DFT results

InAlS2Se [Cmc21] was studied in rev-vdW-DF2, where its atomic volume equals 23.6 A^3/atom.

V2PbSrBaO8 [R3m, no. 160] was studied in PET-MAD-S 1.6+D3(BJ) (machine-learned potential), where its atomic volume equals 14.8 A^3/atom.